{"formula": "U4Tl3O12", "sg": "P4/mmm, no. 123", "xc": "DFT (r2SCAN)", "theoretical band gap [eV]": 0.00}